DFT results

Compound & Symmetry & System & Theory & Remark & Principal ⁷⁵As hyperfine value (smallest in size) [MHz] & Principal ⁷⁵As hyperfine value (middle in size) [MHz] & Principal ⁷⁵As hyperfine value (largest in size) [MHz] \\
\hline
wurtzite GaN & No. 186 & defect pair of an arsenic-on-nitrogen substitution and a vacancy on the nitrogen sublattice ($\mathrm{As_{N}}$–$\mathrm{V_{N}}$), charge 0, spin 1/2, about Cs symmetry, nucleus: As with 4 Ga at 2.27 to 2.31 Å, part of the defect, 3.56 Å from the atom with the most spin & DFT-HSE06 & the isotropic part lacks core polarization; in a test radical the isotropic part was over 25% off the all-electron value & -19.3 & -19.7 & -24.3 \\
zinc-blende GaAs & No. 216 & fluorine-on-arsenic substitution ($\mathrm{F_{As}}$), charge +1, spin 1/2, about Cs symmetry, nucleus: As with 4 Ga at 2.45 Å, 6.19 Å from the atom with the most spin, mean of 2 alike & DFT-HSE06 & this charge is never the stable one; the isotropic part lacks core polarization; in a test radical the isotropic part was over 25% off the all-electron value & 35.9 & 36.9 & 53.6 \\
4H-SiC & - & defect pair of an arsenic-on-silicon substitution and a carbon self-interstitial ($\mathrm{As_{Si}}$–$\mathrm{C_{i}}$), 4H polytype, charge 0, spin 1/2, on the hexagonal site of Si, about Cs symmetry, nucleus: As with 4 C at 1.77 to 1.93 Å, part of the defect, 1.77 Å from the atom with the most spin & DFT-HSE06 & the isotropic part lacks core polarization; in a test radical the isotropic part was over 25% off the all-electron value & -58.6 & -60.4 & -74.3 \\
wurtzite AlN & P63mc & As on Al's site, charge -3, spin 1/2, about C1 symmetry, nucleus: As with 1 N at 2.01 Å and 2 Al at 2.52 to 2.58 Å, part of the defect and with the most spin & DFT-HSE06 & this charge is never the stable one; the isotropic part lacks core polarization; in a test radical the isotropic part was over 25% off the all-electron value & -83.2 & -93.4 & 479 \\